Y2CuGeBi(10-12) surface [P63/mmc]
functional: DFT-r2SCAN
work function: 3.46 eV

InLu2(21-30) surface [P63/mmc]
functional: r²SCAN+rVV10
work function: 3.64 eV

AlTc3W2(110) surface [P4/mmm]
functional: DFT-r2SCAN
work function: 4.86 eV

Al2Fe3Si3(010) surface [P-1], NM calculation
functional: r²SCAN+rVV10
work function: 4.84 eV

Cu4LaSi2(130) surface [Cmmm]
functional: DFT-r2SCAN
work function: 3.85 eV

GaMn3C(310) surface [Pm-3m]
functional: DFT-r2SCAN
work function: 4.18 eV

Al3Ir4Li(114) surface [I4/mmm]
functional: DFT-r2SCAN
work function: 4.79 eV

CuPd2Zr(110) surface [I4/mmm]
functional: DFT-r2SCAN
work function: 3.98 eV

MgCo6Ge6 [P6/mmm], (11-20) surface, no spin
functional: DFT-r2SCAN
work function: 3.91 eV

ε-iron monosilicide(210) surface [P213]
functional: DFT-r2SCAN
work function: 4.72 eV

MoVZr(010) surface [Imma]
functional: DFT-r2SCAN
work function: 3.88 eV

Ga2Ti6C(0001) surface [P-3m1]
functional: DFT-r2SCAN
work function: 4.21 eV

B2 FeV(110) surface, NM calculation
functional: DFT-r2SCAN
work function: 4.49 eV

RhMn3Sc2Si4(112) surface [P-4m2]
functional: DFT-r2SCAN
work function: 4.30 eV

BaPd3Cu2 [P6/mmm], (11-21) surface
functional: DFT-PBEsol
work function: 3.92 eV

W6Mo [R-3], (21-30) surface
functional: DFT-r2SCAN
work function: 4.26 eV